the aqueous oxidation of the Si-H bond of Si(AsH2)(SiH3)(OH)-H (a cluster model of silicon with arsenic) by H2O2 (3 further explicit waters, etchant at 1 mol/L, an alternative to the lowest path found, one-step oxidation) was studied in r²SCAN-D4/SMD//B3LYP-D4 (remark: this method missed its lab check), where its largest free energy barrier at 25 °C measured from the reactants or any preceding minimum equals 83.2 kJ mol⁻¹.